zinc-blende SiC, Cu dopant on a Si site (Cu_Si), 3C polytype, charge -1, spin 1, about C3v symmetry, nucleus: C with 3 Si at 1.82 Å and 1 Cu at 1.99 Å, 1.99 Å from the atom with the most spin
functional: DFT-HSE06
¹³C hyperfine tensor eigenvalue with the smallest absolute value: -2.20 MHz
intermediate-magnitude principal value of the ¹³C hyperfine tensor: -2.20 MHz
largest-magnitude principal component of the carbon-13 HFC tensor: -3.88 MHz
core spin-polarisation contribution to the ¹³C Fermi contact term: -2.01 MHz